r2SCAN run on Ta2W3C5 (No. 187), neutral vacancy on the Ta sublattice, 40-atom cell, chemical potentials of the pure elements finished: formation energy E_f = 4.42 eV
HSE06 run on Sr4Bi2Sb (No. 122), Si dopant on a Sb site, substitution level 1/4 finished: ΔE_sub = 2.63 eV
HSE06 run on La2PtAs2 (No. 194), (10-10)-oriented surface, 15.0 Å thick finished: work function = 3.19 eV
MACE-MPA-0 (machine-learned potential) run on Ba2Cu2O3 (No. 12) finished: formation energy = -1.77 eV atom⁻¹
r2SCAN run on Sc2ZrAlSi (No. 123) finished: lattice parameter a = 4.912 angstrom, unit cell dimension c = 4.977 angstrom, density = 3.266 g cm⁻³, average nearest-neighbor distance = 2.666 angstrom, mean bond length at the Si site for 6-fold coordination = 2.467 angstrom
AM05 run on Ta2Ni3Zn (No. 194) finished: electronic DOS in a window of about ±0.4 eV centered on the Fermi energy = 1.064 states/eV per atom
LC-ωPBE run on SiO2 (No. 5), Se dopant on a Si site (site 4 of 4), Se doping level: 25% finished: calculated largest energy gap near the Fermi level = 11.74 eV, calculated E_gap (HOMO-LUMO) = 11.74 eV; vs measured: undoped SiO2 (phase not stated): band gap 9.0 eV (indirect)
rev-vdW-DF2 run on Cr3W3B8 (No. 2) finished: magnetization M = 0.04 μB per atom
r2SCAN run on ordered Sc0.375In0.375Ga0.25N (No. 12), neutral vacancy on the In sublattice (site 2 of 2), supercell size: 48 atoms finished: net magnetic moment of the simulation cell (spin only) = 3 μ_B, maximum local spin moment = 0.412 μ_B
PBEsol+D3(BJ) run on ordered SrNa2Se0.5S1.5 (No. 8) (remark: doubtful: it includes the strain energy of another functional's geometry) finished: mixing enthalpy with respect to P-3m1 SrNa2S2 and P-3m1 SrNa2Se2 = 3.769 meV/atom
PET-OMat-S (machine-learned potential) run on BiTeO4 (No. 1), I dopant on a Te site (3-fold site), substitution level 1/8 finished: ΔE_sub = 2.81 eV
PBEsol run on ordered Ba0.75Sr0.25CuO2 (No. 8) finished: density = 5.858 g cm⁻³, average nearest-neighbor distance = 2.047 angstrom, lattice parameter a = 7.698 angstrom, lattice parameter b = 7.977 angstrom, unit cell dimension c = 8.370 angstrom, conventional unit-cell parameter β = 103.4 °